DFT results

| crystal | space group | system | theory | remark | result |
|---|---|---|---|---|---|
| tetragonal Fe2Ni9Pb intermetallic | P4/mmm | - | HSE06 hybrid DFT | - | computed Eg 0.0 eV |
| cubic Ni2AuSn intermetallic | F-43m | - | DFT-LDA | - | formation enthalpy 0.0 eV per atom |
| rhombohedral ordered Sn0.125Ge0.5625Si0.3125 | R3m | - | r2SCAN meta-GGA | - | density of electronic states g(E) within roughly 0.4 eV on either side of the Fermi level 0.066 states/eV per atom |
| trigonal BaAl2Hf2O8 (barium aluminum hafnium oxide) | P-3 | - | r2SCAN meta-GGA | - | orientationally averaged effective hole mass (harmonic average) 4.726 m_e; arithmetic mean of the Voigt and Reuss shear moduli 25.30 GPa; Young's modulus E in the Hill approximation 68.07 GPa; elastic tensor component C11 120.3 GPa; elastic tensor component C12 59.87 GPa |
| cubic NaBaTiBiO6 | F-43m | (001) plane strained biaxially by +1% | SCAN+rVV10 | - | volume 13 Å^3/atom |
| orthorhombic Fe14CoCd intermetallic | Cmmm | - | DFT (PBEsol) | - | formation enthalpy 0.1 eV per atom |
| FeSi-type RuSi | P213 | +1.5% biaxial strain in the (111) plane | r2SCAN meta-GGA | - | volume 13 Å^3/atom |
| cubic LiRhNiGa intermetallic | F-43m | - | r2SCAN meta-GGA | - | lowest zone-center optical phonon frequency (negative if imaginary) 192.8 cm-1 |
| tetragonal Sc2GaAlN4 (scandium gallium aluminum nitride) | I-4 | under uniaxial strain of +3% in the [110] direction, other dimensions fixed | DSH | - | computed Eg 4.6 eV |
| tetragonal ZrTiFe2Ir2Al2 | P-4m2 | - | HSE12 | - | computed Eg 2.1 eV |
| orthorhombic CoAuCu4 intermetallic | Pmmm | - | PET-OMat-S (machine-learned potential) | - | volume 13 Å^3/atom |
| orthorhombic Li2Mn2SnO6 (lithium manganese tin oxide) | Cmce | - | PBE+U | - | net magnetic moment μ 0.0 μB/atom |
| orthorhombic GdRu2GeC | Cmcm | - | r2SCAN meta-GGA | doubtful: it includes the strain energy of another functional's geometry | formation enthalpy -0.6 eV per atom |
| monoclinic InFe5S8 (indium iron sulfide) | C2/m | - | r2SCAN meta-GGA | - | computed Eg 0.0 eV |
| C6F8O4 | P-1 | at 6 GPa | PBEsol+D3 | - | volume 9 Å^3/atom |
| Hf3W2Se9Te | P3m1 | - | MS-B86bl | doubtful: it includes the strain energy of another functional's geometry | formation enthalpy -0.8 eV per atom |
| trigonal Nb4Mo3Ru2 intermetallic | P-3m1 | - | PET-OMat-S (machine-learned potential) | - | elastic tensor component C44 102.2 GPa; Poisson's ratio (Hill) 0.327; polycrystalline longitudinal sound velocity 5.951 km s⁻¹; aggregate shear-wave velocity VS 3.017 km s⁻¹; elastic-constant Debye temperature TD 396.1 K |
| hexagonal WN | P-6m2 | applied [0001]–[1-100] shear of +6.75% | HSE03 | - | density of electronic states g(E) within roughly 0.2 eV on either side of the Fermi level 0.472 states/eV per atom; mean Fermi velocity ⟨vF⟩ 7.262 10⁵ m/s; strain energy Es 18.66 meV/atom; τ_shear 7.998 GPa |
| monoclinic CoPd2RuGe8 (cobalt palladium ruthenium germanide) | C2 | - | r2SCAN meta-GGA | - | density 8.184 g/cc; mean NN distance 2.513 Å; a-axis lattice constant 5.859 Å; b-axis length 11.41 Å; c lattice constant 5.791 Å; ∠(a, c) of the conventional cell 90.17 ° |
| orthorhombic BiGa2AlN4 (bismuth gallium aluminum nitride) | Fmm2 | - | revPBE0 | - | computed Eg 1.4 eV |
| Cs2InSb | P21/m | - | revTPSS | doubtful | average electron effective mass 0.99 m_e |
| Sn7Se5Te2 | R-3m | +3.38% shear strain between [0001] and [1-100] | DFT (PBEsol) | - | strain energy Es 4.812 meV/atom; τ_shear 1.634 GPa |
| monoclinic Lu2AlNbO7 (lutetium aluminum niobium oxide) | Cm | - | DFT (PBEsol) | - | volume 14 Å^3/atom |
| rhombohedral Mg3Hg2STe4 | R3m | ε_[1-100] = +1%, uniaxial | WC | - | strain energy Es 0.355 meV/atom; longitudinal stress in uniaxial tension (+) or compression (−) 0.373 GPa |